[HSE06-D3(BJ)//r²SCAN+rVV10] fivefold-coordinated site on GaF3(01-12), reaction Ga* + F* + CF3COOH(g) → Ga(CF3COO)* + HF(g) at a top Ga atom (originally bonded to 5 F), surface unit cell of 2.01 nm² (remark: not checked against measurements): reaction energy for uptake of the ligand = -0.98 eV
[r²SCAN+rVV10] fluorinated monoclinic ZrO2(-111), with 18.0 F per nm², reaction Zr* + PEt3(g) → Zr(PEt3)* at a top Zr atom (originally bonded to 6 F; already out on the surface, 6.4 Å from its lattice site), in a rebuilt form of the surface, 1.33 nm² cell (remark: not checked against measurements; a state may be metastable; the surface has many rebuilt forms, and lower ones may exist; the surface is metastable, as it has a lower form): reaction energy for uptake of the ligand = -1.96 eV
[r²SCAN+rVV10] clean (010) facet of β-Ga2O3, reaction GaCl3(PEt3)* + PEt3(g) → GaCl3(PEt3)2* at a top Ga atom (originally bonded to 3 O), surface unit cell of 1.37 nm² (remark: not checked against measurements; a state may be metastable; crowded by its periodic images; the surface is metastable, as it has a lower form): reaction energy for uptake of the ligand = -0.47 eV
[r²SCAN+rVV10] SnF4 (001), reaction Sn* + NMe3(g) → Sn(NMe3)* at a top Sn atom (originally bonded to 6 F), surface unit cell of 1.65 nm² (remark: not checked against measurements): reaction energy for uptake of the ligand = -1.93 eV
[HSE06-D3(BJ)//r²SCAN+rVV10] (0001) surface of fluorinated α-Al2O3, 15.3 F atoms/nm², reaction Al(CH3COO)2* + F* + CH3COOH(g) → Al(CH3COO)3* + HF(g) at a top Al atom (originally bonded to 3 O and 3 F), surface unit cell of 1.37 nm² (remark: not checked against measurements): reaction energy for uptake of the ligand = -0.11 eV
[ωB97M-V//r²SCAN+rVV10] HfF4(100) with a single extra HfF4 formula unit, reaction Hf(CO)* + CO(g) → Hf(CO)2* at the added Hf atom (originally bonded to 6 F), surface unit cell of 1.52 nm² (remark: not checked against measurements): reaction energy for uptake of the ligand = -0.39 eV
[r²SCAN+rVV10] CoCl2 (10-14), reaction Co(NMe2)* + Cl* + HNMe2(g) → Co(NMe2)2* + HCl(g) at a top Co atom (originally bonded to 5 Cl), surface unit cell of 1.49 nm² (remark: not checked against measurements): reaction energy for uptake of the ligand = 0.84 eV